compound; space group; case; method; result
L12 TiPd3; -; gallium dopant on a titanium site, site fraction 1/8; r²SCAN; "lattice parameter a 3.896 angstrom; mean dopant-site bond length (CN = 12) 2.771 angstrom; ΔV_atom/V_atom -0.129 %"
LaIr3Pt2; No. 191; gold dopant on a platinum site, site fraction 1/12; r²SCAN; "lattice parameter a 5.372 angstrom; lattice parameter c 4.350 angstrom; mean dopant-site bond length (CN = 6) 2.703 angstrom; ΔV_atom/V_atom 0.324 %"
W2IrCo; No. 123; -; r²SCAN; "lattice parameter a 3.810 angstrom; lattice parameter c 3.841 angstrom"
D019 Ni3In; -; silicon dopant on an indium site, site fraction 1/6; r²SCAN; "lattice parameter a 5.219 angstrom; lattice parameter c 4.163 angstrom; mean dopant-site bond length (CN = 12) 2.517 angstrom; ΔV_atom/V_atom -3.063 %"
Sc7Cl12; No. 148; yttrium dopant on a scandium site (6-fold site), site fraction 1/14; r²SCAN; "lattice parameter a 12.90 angstrom; lattice parameter c 8.898 angstrom; mean dopant-site bond length (CN = 6) 2.671 angstrom; ΔV_atom/V_atom 1.038 %"
Al5P2Sb3; I-4m2; -; r²SCAN; "lattice parameter a 4.164 angstrom; lattice parameter c 29.50 angstrom"
SrMgAgAl2; No. 44; -; r²SCAN; "lattice parameter a 4.423 angstrom; cell length b 4.557 angstrom; lattice parameter c 11.60 angstrom; ρ_calc 3.890 g/cm³; avg. NN distance r_NN 2.822 angstrom; shortest nearest-neighbor distance 2.617 angstrom"
NiCu2Zn3; No. 164; silver dopant on a copper site (site 3 of 3), site fraction 1/12; r²SCAN; "lattice parameter a 4.124 angstrom; lattice parameter c 10.03 angstrom; mean dopant-site bond length (CN = 8) 2.610 angstrom; ΔV_atom/V_atom 1.444 %"